DFT results

[DFT-PBEsol] Sn_6 on H-terminated Si(100)-(2×1), one H per dimer atom, lowest-energy geometry found, no chemical reaction with the support (remark: the same calculation in r2SCAN+rVV10 missed its lab check; includes a change of depth between the clusters; rests on an intact structure that is metastable against reacting with the surface): dissociation energy into adsorbed 4-atom and 2-atom clusters = 2.79 eV